Simulation summary

r²SCAN predicts that a neutral Ag interstitial in LaYAgZn (space group P4mm) (32-atom cell) has a greatest distance moved by any host atom of 0.824 angstrom.

r²SCAN predicts that the point defect Sc_i^{0} in trigonal Sn3Pt2Sc3 (space group P31m, No. 157) (supercell of 24 atoms) has a greatest distance moved by any host atom of 0.291 angstrom.

r²SCAN predicts that the point defect Re_i^{0} in hexagonal Re4Hf9O3 (space group P6_3/mmc, No. 194) (supercell of 32 atoms) has a greatest distance moved by any host atom of 0.103 angstrom.

r²SCAN gives the point defect C_i^{0} in cubic Co7Mn (space group Fm-3m, No. 225) (supercell of 32 atoms) a greatest distance moved by any host atom of 0.153 angstrom.

r²SCAN gives the point defect Al_i^{0} in tetragonal Al3TiSc12 (space group P4/mmm, No. 123) (supercell of 32 atoms) a greatest distance moved by any host atom of 0.730 angstrom.

r²SCAN predicts that the point defect C_i^{0} in rhombohedral CrTi4CN4 (space group R3m, No. 160) (supercell of 40 atoms) has a greatest distance moved by any host atom of 0.611 angstrom.

r²SCAN predicts that the point defect N_i^{0} in orthorhombic Ru6NbTi5 (space group Immm, No. 71) (supercell of 24 atoms) has a greatest distance moved by any host atom of 0.386 angstrom.

HSE06 gives the point defect Xe_i^{0} in trigonal SnAgCsCl6 (space group P312, No. 149) (supercell of 27 atoms) a greatest distance moved by any host atom of 1.775 angstrom.

r²SCAN gives the point defect H_i^{0} in hexagonal Mg5Sr (space group P6/mmm, No. 191) (supercell of 72 atoms) a greatest distance moved by any host atom of 0.222 angstrom.

r²SCAN gives the point defect V_Ge^{0} (site 2 of 11) in monoclinic SnGe11 (space group Pm, No. 6) (supercell of 24 atoms) a greatest distance moved by any host atom of 2.153 angstrom.

r2SCAN+D3(BJ) gives the point defect Sc_i^{0} in monoclinic Sc2Br2Cl (space group C2/m, No. 12) (supercell of 30 atoms) a greatest distance moved by any host atom of 0.206 angstrom.

r²SCAN gives the point defect Sb_i^{0} in monoclinic AlGa3In2Sb6 (space group Pm, No. 6) (supercell of 24 atoms) a greatest distance moved by any host atom of 2.337 angstrom.

r²SCAN gives the point defect H_i^{0} in tetragonal ZnRuTi2 (space group P4/mmm, No. 123) (supercell of 32 atoms) a greatest distance moved by any host atom of 0.252 angstrom.

r²SCAN predicts that a neutral B interstitial in Mg2AuIn (space group P4/mmm) (32-atom cell) has a greatest distance moved by any host atom of 0.365 angstrom.

r²SCAN gives the point defect V_N^{0} (site 1 of 5) in monoclinic ordered In0.8Al0.2N (space group Cm, No. 8) (supercell of 30 atoms) a greatest distance moved by any host atom of 0.277 angstrom.

r²SCAN gives the point defect Al_i^{0} in tetragonal AlIn2Zr (space group I4/mmm, No. 139) (supercell of 36 atoms) a greatest distance moved by any host atom of 1.142 angstrom.